Compound  Space group  Functional  Volume [Å³/atom]
CsBeAs (cesium beryllium arsenide)  P-6m2  r²SCAN+rVV10  25.9